Computed values

[PBEsol+D3(BJ)] ZnTlInSnP4 [I-4]: average electron effective mass = 0.04 m₀
[GGA-PBEsol] BrCd2ClF4Rb2 [I4mm, tetragonal], 0.5 GPa: static ε_r = 5.5
[AM05] NiRh2Zr [P4/mmm, tetragonal]: average DOS within approximately ±0.2 eV of the Fermi level = 1.082 states/eV per atom, average Fermi velocity = 3.075 10⁵ m/s
[r²SCAN] As4CdGeIn2 [I-42m, tetragonal]: density = 5.520 g/cm³, mean distance to the closest neighbouring atom = 2.522 Å, unit-cell edge length a = 6.047 Å, c-axis length = 11.76 Å, ⟨d⟩ from the Ge site to its 4 NNs = 2.446 Å